Calculated properties

Ca2MgIr4Ge3 (P-4m2) by r2SCAN meta-GGA -> elastic shear modulus 48.7 GPa, modulus of elasticity in tension 131 GPa, lateral contraction ratio ν 0.34, mass per unit volume 10 g/cc, bulk modulus 137 GPa, elastic anisotropy index Aᵁ 0.24
Ba3Zn2Sn2 (C2/m) by r2SCAN meta-GGA -> incompressibility 29 GPa
tetragonal RbNa2AsS4 (I-42m) by r2SCAN+rVV10 -> mean Bader atomic volume of rubidium 27.6 Å^3, mean Bader atomic volume of sodium 10.6 Å^3, mean Bader atomic volume of arsenic 14.2 Å^3, mean Bader atomic volume of sulfur 36.8 Å^3
tetragonal YSbS (I4/mmm) by r2SCAN meta-GGA -> Y 4d orbital occupancy per atom 1.8, Sb 5s orbital occupancy per atom 1.6, mean energy of the filled antimony 5s states measured from the Fermi level -9.60 eV, Sb 5p orbital occupancy per atom 3.4, S 3p orbital occupancy per atom 4.8, mean energy of the filled sulfur 3p states measured from the Fermi level -3.76 eV